First-principles data

formula & space group & system & theory & result & measured \\
\hline
Mn2O3 (manganese sesquioxide) & Cc, No. 9 & transition: Curie & r²SCAN+U fit to orders, Monte Carlo & Curie temperature by the fit to orders 177 K & Mn2O3 (γ, tetragonal spinel-like, I41/amd): Curie temperature 39 K \\
Te15Br2Cl2 & P1, No. 1 & - & r²SCAN+rVV10 & magnetic moment 0.0 μB/atom & - \\